Computed values

At the PBE0-D3(BJ) level, the gas-phase reaction S(OtBu)2 → S(OH)(OtBu) + Me2C=CH2 (remark: not checked against measurements) shows an enthalpy of activation, ΔH‡, at T = 298 K for one step of 194.9 kJ/mol and an entropy of activation at 298 K and 1 bar (one step) of 19 J/(mol K).
According to CCSD(T)//PBE0-D3(BJ), the gas-phase reaction Si(OMe)3(OtBu) → Si(OH)(OMe)3 + Me2C=CH2 (remark: not checked against measurements) has an enthalpy of activation, ΔH‡, at T = 298 K for one step of 237.2 kJ/mol.